HSE06 gives a fluorine interstitial defect adjacent to a silicon-on-gallium substitution in monoclinic IGZO (InGaZnO4) (P2/m) (Ga and Zn ordered in rows, charge +1, spin 1/2, about C1 symmetry, nucleus: Ga with 4 O at 1.82 to 1.86 Å, 1.82 Å from the atom with the most spin) (remark: a lower, rearranged state exists; the isotropic part lacks core polarization) an A_iso(⁶⁹Ga) of -79.0 MHz and a ⁶⁹Ga anisotropic hyperfine parameter b (A∥ = a + 2b) of -0.74 MHz.
scalar-relativistic r2SCAN gives an isolated pair of neutral Si and Br atoms (lowest electronic state found) a highest occupied molecular orbital (HOMO) energy at r = 0.5 Å of -2.54 eV, a highest occupied molecular orbital (HOMO) energy at r = 0.6 Å of -2.67 eV, a highest occupied molecular orbital (HOMO) energy at r = 0.7 Å of -2.51 eV, a highest occupied molecular orbital (HOMO) energy at r = 0.8 Å of -2.55 eV, a highest occupied molecular orbital (HOMO) energy at r = 0.9 Å of -2.49 eV and a highest occupied molecular orbital (HOMO) energy at r = 1 Å of -2.44 eV.